Simulation summary

Task: estimate the HISS result for (O2)_i in a-GaZnO (Ga:Zn = 1:1) (void-adjacent site where it sits as triplet O2 in charge state 0, neither O bonded to a metal, E_F at the CBM, relative to O2 gas) (remark: a learned potential made the glass; not checked against measurements, and a related check on crystals missed; without dispersion; one site in one model; includes a lasting rearrangement of the glass).
Answer: energy required to form the defect in charge state -2 -1.92 eV

Task: estimate the r2SCAN meta-GGA result for N on O's site in amorphous In2O3 (at an O site originally bonded to In at 2.06 Å, In at 2.13 Å, In at 2.21 Å, In at 2.44 Å, Fermi level at the conduction band minimum, against ½N2 and ½O2) (remark: a learned potential made the glass; not checked against measurements, and a related check on crystals missed; one site in one model).
Answer: energy required to form the defect in charge state -1 4.50 eV

Task: estimate the RPBE//rev-vdW-DF2 result for cyclo[C(CCH3)CCHCHCH]* on Al/Ni-terminated NiAl(110) (remark: the same calculation in rev-vdW-DF2 missed its lab check).
Answer: ΔE_form (ref. CH4(g) and H2(g)) 10.38 eV

Task: estimate the optB88-vdW//rev-vdW-DF2 result for Ir(CH3)(CO)3/IrAl(110) with mixed Al/Ir termination (remark: the same calculation in rev-vdW-DF2 missed its lab check; some starts fell apart, so it may be short-lived).
Answer: formation energy relative to Ir(s), CH4(g), H2O(g) and H2(g) 4.03 eV

Q: What does HSE06 hybrid DFT give for V_N defect in the interface region of Si4O5N2 on Si(001) (2.1 Å deep in amorphous Si4O5N2 measured from interface 1, site bonded to 3 Si atoms, Fermi level at the VBM of Si, N2 molecules as reservoir) (remark: one site in one model; includes a wider rearrangement of the stack; not converged with the cell's size; not checked against measurements)?
A: The formation energy of the -1 charge state is 4.64 eV.

Q: What does r2SCAN+rVV10//rev-vdW-DF2 give for Al(CH3CH(CH2)CH3)2/RuAl(100) (Al-terminated) (remark: the same calculation in rev-vdW-DF2 missed its lab check)?
A: The formation energy w.r.t. Al(s) + CH4(g) + H2(g) is 4.99 eV.

Task: estimate the HISS result for the nitrogen-on-oxygen substitutional defect in amorphous indium-gallium-zinc oxide (In:Ga:Zn molar ratio of 3:1:1) (fourfold oxygen site, In–O bonds of 2.10, 2.18, 2.23 and 2.40 Å before substitution, ε_F at the CBM, ½N2 and ½O2 as references) (remark: a learned potential made the glass; not checked against measurements, and a related check on crystals missed; one site in one model).
Answer: energy required to form the defect in charge state +1 6.77 eV and energy required to form the defect in charge state -1 3.59 eV

Task: estimate the HSE06 (relaxed in HSE06) result for F interstitial in amorphous Ga-Zn-O (Ga:Zn = 2:1) (fluoride site in the -1 state, F bound to 2 Ga (1.98, 2.04 Å), E_F at the CB edge, ref. ½F2) (remark: a learned potential made the glass; not checked against measurements; one site in one model).
Answer: energy required to form the defect in charge state -1 -3.27 eV

Task: estimate the HISS result for V_N near the Si3N4/GaN interface on the polar faces of GaN (Ga-face (0001) GaN/a-Si3N4 interface 1, site 5.5 Å into the Si3N4, bonded to 3 Si, E_F = E_VBM of GaN, μ from N2 molecules) (remark: one site in one model; includes a wider rearrangement of the stack; the defect moves or rebonds away from this site; not converged with the cell's size; not checked against measurements).
Answer: formation energy of the -1 charge state 5.22 eV

Task: estimate the optB88-vdW//rev-vdW-DF2 result for Ta(HN(CH3)2)(NH2) adsorbed on N-terminated ε-TaN(10-11) (remark: the same calculation in rev-vdW-DF2 missed its lab check).
Answer: formation energy relative to Ta(s), CH4(g), NH3(g) and H2(g) -0.51 eV

Task: estimate the r2SCAN meta-GGA result for the nitrogen-on-oxygen substitutional defect in amorphous indium-gallium-zinc oxide (In:Ga:Zn molar ratio of 10:1:1) (mean over sites, E_F = E_c, versus ½N2 and ½O2) (remark: a learned potential made the glass; not checked against measurements, and a related check on crystals missed; a single hole may be bound too weakly).
Answer: energy required to form the defect in charge state 0 4.59 eV

Q: What does r2SCAN meta-GGA give for (O2)_i in a-InZnO (In:Zn = 1:5) (at a site beside a void where it rests at charge 0 as a triplet O2 molecule, with O bonded to Zn at 2.35 Å, Zn at 2.46 Å, and O bonded to Zn at 2.43 Å, Fermi level at the conduction band minimum, against O2 gas) (remark: a learned potential made the glass; not checked against measurements, and a related check on crystals missed; without dispersion; one site in one model)?
A: The energy required to form the defect in charge state 0 is 1.36 eV, the energy required to form the defect in charge state -1 is 0.92 eV and the energy required to form the defect in charge state -2 is 0.66 eV.

Task: estimate the HISS result for interstitial oxygen in amorphous InGaZnO4 quenched at 270 K/ps (at a site where it rests at charge 0 as a peroxide ion, with O bonded to Ga at 2.10 Å, In at 2.19 Å, Ga at 2.28 Å, and O bonded to In at 2.22 Å, In at 2.24 Å, Fermi level at the conduction band minimum, against ½O2) (remark: a learned potential made the glass; not checked against measurements, and a related check on crystals missed; one site in one model; includes a lasting rearrangement of the glass).
Answer: energy required to form the defect in charge state -2 -2.14 eV

Task: estimate the RPBE//rev-vdW-DF2 result for CH2C(O)CH2O on the (111) surface of copper (remark: the same calculation in rev-vdW-DF2 missed its lab check).
Answer: formation energy relative to CH4(g), H2O(g) and H2(g) 5.88 eV

Q: What does rev-vdW-DF2 give for OSiO adsorbed on Si-terminated NiSi2(111) (remark: this method missed its lab check)?
A: The formation energy relative to H2O(g), SiH4(g) and H2(g) is -2.72 eV.

Task: estimate the rev-vdW-DF2 result for CH3C(CH3)OH adsorbed on Ir(111) (remark: this method missed its lab check).
Answer: formation energy relative to CH4(g), H2O(g) and H2(g) 1.60 eV